Ca$_{2}$ZnO$_{2}$Cl$_{2}$ (I4/mmm, no. 139) (external pressure of 10 GPa) was studied in PBEsol+D3, where its CBM effective mass equals 0.69 m_0. Within PET-OMat-S (machine-learned potential), Co2Pt2GeSi3 (Pm) is found to have a bulk modulus of 171 GPa. Within DFT-PBEsol, MnFeNi$_{2}$ (I$\bar{4}$m2, no. 119) ((001) plane strained biaxially by +2.4%) (remark: not the ground state) is found to have a theoretical bandgap energy of 0.00 eV. Within PET-MAD-S 1.6 (machine-learned potential), GeSi5 (P3m1) is found to have a formation energy per atom of 0.00 eV atom⁻¹. InSbSe3 (C2/m) was studied in r²SCAN+D3(BJ), where its avg. 1NN shell distance (Se site) equals 2.836 Å. BN (F-43m) was studied in DFT-PBE, where its CBM effective mass equals 0.39 m_0. Within DFT-PBE, Cs4TiGeCl12 (R-3m) (at 4 GPa) is found to have a volume per atom of 26.3 A^3/atom. Within DFT-PBE, ZrO2 (P42/nmc) (+3% shear strain between [001] and [100]) (remark: doubtful) is found to have a hole effective mass m$_{h}$* harmonically averaged over directions of 1.579 m_0. Within DFT-PBEsol, KSrZrNbO6 (P4/nmm) (remark: doubtful) is found to have a CBM effective mass of 0.42 m_0. Within DFT-r2SCAN, a two-dimensional (2D) nanosheet of ordered W$_{0.5}$Mo$_{0.5}$Se$_{1.5}$Te$_{0.5}$ (remark: doubtful) is found to have an electron affinity χ of 4.12 eV. Within DFT (LDA), MgMn$_{2}$S$_{4}$ (Fd$\bar{3}$m, no. 227) (uniaxial [110] strain of -3%) is found to have a density of 3.793 g/cm3, an average nearest-neighbor distance of 2.301 Å, a shortest Mg–X distance (X in the first shell) of 2.358 Å, a distance from Mg to its farthest first-shell neighbor of 2.364 Å and a mean transverse normal strain of 1.103 %. Within DFT-r2SCAN, AuPb$_{2}$Sn$_{2}$ (Ccc2, no. 37) ((001) plane strained biaxially by +2%) is found to have a near-Fermi-level density of states (DOS, window half-width ≈ 0.2 eV) of 0.526 states/eV per atom, an E(ε) − E(0) of 2.612 meV per atom and an average of the two in-plane principal stresses (tension taken as positive) of 0.784 GPa. Experimentally, V3Au (Pm-3n) has a = 4.876 Å (A15). Within DFT-PBEsol, A15 V$_{3}$Au (Pm$\bar{3}$n, no. 223) is found to have a length of lattice vector a of 4.825 Å, a density of 10.34 g/cm3 and an average nearest-neighbor distance of 2.484 Å. Ag$_{3}$SBr (R32, no. 155) was studied in DFT-r2SCAN, where its formation energy per atom equals -0.27 eV atom⁻¹. Co$_{3}$RuGeSi$_{3}$ (R3, no. 146) was studied in MACE-MPA-0 (machine-learned potential), where its formation energy per atom equals -0.51 eV atom⁻¹. Within PET-MAD-S 1.6 (machine-learned potential), Ta$_{5}$NbN$_{3}$ (Cm, no. 8) ((001) plane strained biaxially by -1%) is found to have an E(ε) − E(0) of 2.252 meV per atom and an average of the two in-plane principal stresses (tension taken as positive) of -2.801 GPa. Cs2ZnS2 (Ibam) (+3% biaxial strain in the (001) plane) was studied in HSE06@PBE, where its theoretical direct gap E$_{g}$,dir equals 3.976 eV. Within DFT-PBE, ZnAl$_{6}$SiN$_{8}$ (Pm, no. 6) (+1.5% (010) biaxial strain, out-of-plane dimension fixed) is found to have a lowest ω$_{opt}$(Γ) (< 0 if imaginary) of 164.6 cm⁻¹ and an average high-frequency dielectric constant of 4.812. Experiment gives unstrained BaTiO3 (P4mm) a smallest direct gap of 3.05 eV (298 K, optical absorption). rhombohedral BaTiO$_{3}$ (-4.5% [0001] uniaxial strain, lateral dimensions fixed) was studied in GW (G0W0 from PBEsol), where its theoretical direct gap E$_{g}$,dir equals 3.364 eV. ScIn$_{2}$Al$_{3}$N$_{6}$ (P3m1, no. 156) was studied in vdW-DF-C09 (remark: doubtful: it includes the strain energy of another functional's geometry), where its formation energy per atom equals -1.13 eV atom⁻¹. Within DFT-PBE, BaAl2TiO6 (I-42m) is found to have a formation energy per atom of -2.66 eV atom⁻¹. In$_{2}$Ge$_{2}$O$_{5}$ (P$\bar{3}$m1, no. 164) was studied in rVV10, where its CBM effective mass equals 0.16 m_0. ordered Sn$_{0.1}$Ge$_{0.7}$Si$_{0.2}$ (R3m, no. 160) ((0001) plane strained biaxially by -1%) was studied in DFT-PBE, where its (0001) out-of-plane strain equals 0.455 %. Within DFT-PBEsol, ordered NiGe$_{0.5}$Si$_{0.5}$ (P2$_{1}$/m, no. 11) ((100) plane strained biaxially by +1.6%) is found to have a volume per atom of 12.7 A^3/atom.